DFT results

Crystal; Symmetry; System; Functional; Surface formation energy [J/m^2]
scandium germanide (Sc4Ge3); I-43d, cubic; (310) surface plane; DFT (r2SCAN); 1.48
SrCu2O4; I41/a; (001) surface; DFT (r2SCAN); 1.08